formula & case & functional & remark & result \\
\hline
amorphous mixed oxide of indium, gallium and zinc in the atomic proportions 1:2:1 & Ga atom (bonded to 4 O; 3.26 Å from the defect) at an O vacancy (charge 0; the missing O was bonded to 1 In and 2 Ga; nearest metals Ga at 1.6 Å, Ga at 1.6 Å, In at 2.9 Å, Ga at 3.1 Å and Zn at 3.1 Å) & LAK on r2SCAN geometries & such values missed their lab check; a learned potential made the glass & ⁷¹Ga QCC (C_Q) 16.9 MHz \\
a-Ga-Zn-O (cation ratio Ga:Zn = 1:2) & Ga atom (bonded to 4 O; 3.12 Å from the defect) at an O vacancy holding two H (charge 0; as two H on metals; the missing O was bonded to 1 Ga and 3 Zn; nearest metals Ga at 1.7 Å, Zn at 2.2 Å, Zn at 2.4 Å, Zn at 2.5 Å and Zn at 3.3 Å) & HSE06 on r2SCAN geometries & such values missed their lab check; a learned potential made the glass; includes a lasting rearrangement of the glass & ⁷¹Ga QCC (C_Q) -12.4 MHz \\
a-In-Ga-O (cation ratio In:Ga = 1:1) & Ga atom (neighbours O at 1.83, 1.86, 1.86 and 1.89 Å; nearest metal Ga at 3.16 Å; 3.61 Å from the defect) at interstitial H (charge +1; as a hydroxyl; nearest metals Ga at 2.5 Å, In at 2.7 Å, In at 2.7 Å, Ga at 2.8 Å and In at 3.1 Å) & r2SCAN meta-GGA & such values missed their lab check; a learned potential made the glass & ⁷¹Ga QCC (C_Q) -16.0 MHz; quadrupolar asymmetry parameter η$_Q$ 0.63 \\
amorphous mixed oxide of indium, gallium and zinc in the atomic proportions 2:3:1 & Ga atom (bonded to 4 O; to 5 O without the defect; 2.08 Å from the defect) at an O vacancy with one H 5.5 Å away (charge +1; as H on metal; the missing O was bonded to 1 In and 2 Ga; the metals nearest to the vacant site are Ga at 1.8 Å, Ga at 2.1 Å, In at 2.3 Å, Ga at 2.8 Å and Ga at 3.3 Å) & LAK on r2SCAN geometries & such values missed their lab check; a learned potential made the glass & ⁷¹Ga QCC (C_Q) -18.3 MHz \\
a-Ga-Zn-O (cation ratio Ga:Zn = 5:1) & Ga atom (bonded to 4 O and 1 H; to 5 O without the defect; 1.79 Å from the defect) at an O vacancy holding two H (charge +2; as one H on metal and a hydroxyl; the missing O was bonded to 3 Ga; nearest metals Ga at 1.9 Å, Ga at 2.0 Å, Ga at 2.1 Å, Zn at 3.0 Å and Ga at 3.1 Å) & HSE06 on r2SCAN geometries & such values missed their lab check; a learned potential made the glass; the sign means little, as η is near 1 & ⁷¹Ga QCC (C_Q) -33.9 MHz \\
a-In-Ga-O (cation ratio In:Ga = 1:2) & Ga atom (neighbours O at 1.87, 1.92, 1.98 and 2.13 Å; H at 1.63 Å; nearest metal Ga at 3.11 Å; 1.63 Å from the defect) at interstitial H (charge -1; as H on metal; nearest metals Ga at 1.6 Å, Ga at 2.0 Å, Ga at 2.9 Å, Ga at 3.0 Å and In at 3.1 Å) & HSE06 on r2SCAN geometries & such values missed their lab check; a learned potential made the glass; usually not the lowest form at this charge; the sign means little, as η is near 1 & ⁷¹Ga QCC (C_Q) -14.5 MHz; quadrupolar asymmetry parameter η$_Q$ 0.92 \\
a-In-Ga-O (cation ratio In:Ga = 2:1) & Ga atom (bonded to 5 O at 1.88 to 2.06 Å), defect-free, melt-quenched sample 8 & LAK on r2SCAN geometries & such values missed their lab check; a learned potential made the glass & ⁷¹Ga QCC (C_Q) -17.8 MHz \\
a-In-Ga-O (cation ratio In:Ga = 1:5) & Ga atom (bonded to 5 O; to 4 O without the defect; 2.46 Å from the defect) at interstitial H (charge -1; as H on metal; nearest metals In at 1.8 Å, Ga at 2.5 Å, Ga at 2.7 Å, Ga at 2.9 Å and Ga at 3.0 Å) & r2SCAN meta-GGA & such values missed their lab check; a learned potential made the glass; usually not the lowest form at this charge & ⁷¹Ga QCC (C_Q) -20.9 MHz; quadrupolar asymmetry parameter η$_Q$ 0.20 \\